Simulation summary

Formula	Symmetry	Method	Remark	Result
Ti4NbNi	P4/mmm	r2SCAN+SOC	-	magnetic anisotropy constant -0.0052 MJ/m³; magnetic anisotropy energy -0.0031 meV per magnetic atom
Zr62Nb22P10Si6 amorphous alloy	-	DFT-r2SCAN	a learned potential made the glass; the density missed its lab check	mean coordination by solid-angle shells 12.080; mean bond length by solid-angle shells 3.084 Å
CaBi2MnO6	R3	r2SCAN+SOC	-	magnetic anisotropy constant 0.094 MJ/m³; magnetic anisotropy energy 0.078 meV per magnetic atom
Ba4RhAg2	C2/m	DFT-r2SCAN	-	universal anisotropy index 0.67
VN in contact with InAlP2(110)	-	DFT-r2SCAN	-	interface energy 1.31 J/m²
L10 MnIr	P4/mmm	DFT-r2SCAN	-	field gradient Vzz (Ir) 12.5 ×10²¹ V/m²; field gradient's asymmetry (Ir) 0.00
RbK2CrF8	P2/m	r2SCAN+U	-	hole mass (at 15° from [10−1]) 28 m_e; hole mass (along b) 34 m_e; hole mass (at 13° from [101]) 44 m_e
C13H22SSi2	P-1	r2SCAN+rVV10 shifted to the HSE06 gap	-	Abbe number 7.1